Computed values

Task: estimate the r2SCAN molecular dynamics result for one impact of a neutral 50 eV Ar atom on β-phase Si3N4(0001) bearing NH2 and NH at 6.0 and 6.0 per nm², after addition of HCl at 5.3 per nm² (incident along the surface normal, aim point 0.1 Å from the topmost Si, trajectory 1.22 Å from one H (4.1 Å above the top) and 0.33 Å from another H (3.1 Å above the top), T = 0 K) (remark: not checked against measurements; a longer run might end differently; one trajectory, not a mean).
Answer: relaxed depth of the retained Ar under the host's uppermost atom, negative when above -5.6 Å, distance from the Ar that stays to the nearest H atom (after relaxing) 5.36 Å, broken-bond count in the slab among the atoms that remain, after relaxation 0.00 and bond formation count in the slab between the remaining atoms, after relaxing 1